Calculations on Li3SbSe4 in I-42m with DFT-HSE06 yield a calculated bandgap energy of 2.47 eV. With HSE06+D3(BJ), we obtain for Sn2HfSiS2Se6 in Cm a calculated bandgap energy of 0.98 eV. With optB88-vdW, we obtain for intermetallic Zr3IrGa5 in P-62m a calculated bandgap energy of 0.00 eV. With HSEsol+SOC, we obtain for intermetallic MoPt2 in Immm (uniaxial [010] strain of -3%, laterally clamped) a calculated bandgap energy of 0.00 eV. Calculations on Sn4ZnPbS2Te4 in Cm with r2SCAN0 yield a calculated bandgap energy of 1.32 eV. Calculations on intermetallic HfRuCoZn in F-43m with HSEsol yield a calculated bandgap energy of 0.00 eV. With DFT (LDA), we obtain for CaZn2PI3 in Pm a calculated bandgap energy of 2.12 eV. With PBEsol+DMFT, we obtain for PtNi2Cu3 in P-6m2 a calculated bandgap energy of 0.00 eV. With DFT-HSE06, we obtain for intermetallic AuAgCu in I4mm a calculated bandgap energy of 0.00 eV. Calculations on Rb6OTe2 in Fm-3m (keeping the Cs6OTe2 lattice) with DFT-PBEsol yield a calculated bandgap energy of 1.20 eV. With GW (G0W0@HSE06), we obtain for the rubidium magnesium silver telluride RbMgAgTe2 in I-4m2 (uniaxial [001] strain of +1%) a calculated bandgap energy of 2.80 eV. Calculations on the gold tin antimonide AuSn2Sb in R-3m (+3% (0001) biaxial strain, out-of-plane dimension fixed) with LAK yield a calculated bandgap energy of 0.00 eV. With evGW0@r2SCAN, we obtain for the zinc scandium gallium oxide Zn2ScGa3O8 in R-3m (keeping the Zn2AlGa3O8 lattice) a calculated bandgap energy of 5.45 eV. With DFT-HSE06, we obtain for the tin lead silicide Sn3Pb6Si in R3m a calculated bandgap energy of 0.00 eV. Calculations on the calcium palladium phosphide CaPdP in P63/mmc with DFT-HSE06 yield a calculated bandgap energy of 0.00 eV. Calculations on Sc6SbAs2Se3 in C2/m with DFT-PBEsol yield a calculated bandgap energy of 0.00 eV.